First-principles data

Compound	Space group	System	Theory	Remark	Result
Al2FeIr2MnSc2	#115	-	r²SCAN+rVV10	-	calculated VBM–CBM gap 0.0 eV
In6AlSb7	R3m	+0.75% uniaxial strain along [1-100]	DFT-PBEsol	-	average volume per atom 34 A^3/atom
CoGaNi2	#123	-1% biaxial strain in the (001) plane	hybrid DFT (HSE06)	-	density of states within about 0.2 eV of the Fermi energy 0.333 states/eV per atom; spin polarization near the Fermi level -20.55 %; largest local spin magnetic moment μ_spin 2.045 Bohr magnetons; energy relative to the unstrained structure 1.226 meV atom⁻¹; mean in-plane normal stress in the tension-positive convention -1.750 GPa
Co3Cu	#187	+1.6% biaxial strain in the (0001) plane	MEAM (force field)	-	average volume per atom 12 A^3/atom
C6H6INO	#4	at 0.5 GPa	GAM	doubtful	effective mass of electrons 5.02 m_0
Ir4PdSc5	#123	-	MACE-MPA-0 (machine-learned potential)	-	formation energy from the elements -1.0 eV per atom
HfS2Se4Sn2	#8	+2.4% uniaxial strain along [010], other dimensions held	r²SCAN+D3(BJ)	-	energy relative to the unstrained structure 5.185 meV atom⁻¹; axial stress under uniaxial loading (tensile positive) 2.744 GPa
Al3Hf2Ti2	#191	-	DFT (r2SCAN)	-	average volume per atom 18 A^3/atom
Al7Ti	#225	-	DFT (r2SCAN)	doubtful	G_VRH 40.04 GPa; Hill Young's modulus EH 106.2 GPa; elastic modulus C44 46.61 GPa; νH 0.326; longitudinal wave speed cL in a polycrystal 7.079 km/s; aggregate shear-wave velocity VS 3.596 km/s
Ca3HfMn2O9	#164	on the lattice of Sr3HfMn2O9	DFT-PBEsol	-	calculated VBM–CBM gap 1.8 eV
Hf6AlGaN	P3m1	on the lattice of Hf6InGaN	PET-OMat-S (machine-learned potential)	-	G_VRH 57.49 GPa; Hill Young's modulus EH 147.3 GPa; elastic modulus C11 198.7 GPa; elastic modulus C12 78.05 GPa; elastic modulus C13 67.02 GPa; elastic modulus C33 188.0 GPa
Ag4AlCu3	#139	on the lattice of Pt4Cu3Al	DFT-PBEsol	-	bulk modulus K 190 GPa